r²SCAN+rVV10 run on bare C54-TiSi2(001), surface Si atom (bonded to 3 Ti, and to O of the adsorbate; 0.1 Å above the adsorbate-free surface's top heavy atom) beside reacted SO2 (split into 2 × O (on Si and Ti) and S (on Si and Ti)), coverage 0.64 per nm² (remark: the thin slab distorts; the surface is metastable, as it has a lower form; other products may be lower) finished: length of the shortest silicon–titanium bond = 2.64 Å, maximum Si–Ti bond length = 3.01 Å, r(Si_surf–O_ads) = 1.69 Å